Calculated properties

With PBEsol+SOC, we obtain for a MnCo3(100) slab (space group I4/mmm) (film thickness 3.5 Å) an electronic density of states near the Fermi level (within about 0.2 eV) of 1.208 states/eV per atom, a max. atomic spin moment ms of 3.746 μB and a maximum magnitude of the site-projected orbital moment of 0.092 μB.
Calculations on a NbCo(001) slab (space group Pnma) (film thickness 5.0 Å) with DFT (r2SCAN) yield an electronic density of states near the Fermi level (within about 0.2 eV) of 0.730 states/eV per atom.
Calculations on an AlB2-type chromium diboride(11-20) slab (space group P6/mmm) (film thickness 4.4 Å) with r2SCAN+rVV10 yield an electronic density of states near the Fermi level (within about 0.2 eV) of 0.334 states/eV per atom, a spin polarisation in the vicinity of the Fermi level of -10.61 % and a max. atomic spin moment ms of 1.207 μB.
Calculations on an Ag4Cu3Al(11-20) slab (space group R3m) (film thickness 7.0 Å) with SG4 yield an electronic density of states near the Fermi level (within about 0.2 eV) of 0.285 states/eV per atom.